## hexagonal Zr2CdZn6 (No. 191)
r²SCAN results
density: 7.442 g/cm³
mean distance to the nearest neighbour: 2.644 Å
lattice constant a: 7.520 Å
lattice constant c: 3.131 Å
mean distance from the Cd site to its 14 nearest neighbours: 2.987 Å

## trigonal Ge2In2STe4 (No. 164)
r2SCAN+rVV10 results
density: 6.115 g/cm³
mean distance to the nearest neighbour: 2.843 Å
lattice constant a: 4.163 Å
lattice constant c: 16.60 Å
mean distance from the Ge site to its 6 nearest neighbours: 2.859 Å

## Na2MgSiS4 (I-42m)
HSE06 results
density: 2.317 g/cm³
mean distance to the nearest neighbour: 2.394 Å
lattice constant a: 7.211 Å
lattice constant c: 6.249 Å
mean distance from the S site to its first shell of neighbours: 2.138 Å

## cubic LiTiRhPb (No. 216), -0.5% uniaxial strain parallel to [001]
r²SCAN results
density: 9.448 g/cm³
mean distance to the nearest neighbour: 2.751 Å
shortest distance from Ti to its first shell of neighbours: 2.751 Å
longest distance from Ti to its first shell of neighbours: 2.751 Å
mean transverse strain: 0.196 %